Calculated properties

When tetragonal PtZn₂Cu₄ (I4/mmm, No. 139) is calculated with r2SCAN+SOC, the E_f is -0.15 eV/atom.

When tetragonal WRhCu₂ (P4/mmm, No. 123) is calculated with PET-MAD-S 1.6 (machine-learned potential), the E_f is 0.31 eV/atom.

We ran HSE06 on SrSnO3 (Cmcm) and found that its E_f is -2.20 eV/atom.

We ran optPBE-vdW on tetragonal LaAu₂Si₂ (I4/mmm, No. 139) and found that its E_f is -0.62 eV/atom.

When Ba2In2O5 (P21/c) is calculated with MACE-MPA-0+D3(BJ) (machine-learned potential), the E_f is -2.11 eV/atom.

We ran LAK on tetragonal CaScSb (I4/mmm, No. 139) (remark: doubtful: it includes the strain energy of another functional's geometry) and found that its E_f is -0.81 eV/atom.

We ran PET-MAD-S 1.6 (machine-learned potential) on orthorhombic YScAg₂S₄ (Cmm2, No. 35) and found that its E_f is -1.51 eV/atom.

We ran BEEF-vdW on orthorhombic InAlP₂ (Pmmn, No. 59) and found that its E_f is -0.11 eV/atom.

We ran rev-vdW-DF2 on TiAu2Zn (Fm-3m) (remark: doubtful: it includes the strain energy of another functional's geometry) and found that its E_f is -0.39 eV/atom.

We ran r2SCAN+D3(BJ) on hexagonal NaSnP (P6₃mc, No. 186) and found that its E_f is -0.40 eV/atom.

We ran rVV10 on rhombohedral NiPt₂Se₆ (R-3, No. 148) and found that its E_f is -0.31 eV/atom.

When orthorhombic MgCd₃Se₂Te₂ (Cmm2, No. 35) is calculated with PET-OMat-S (machine-learned potential), the E_f is -0.66 eV/atom.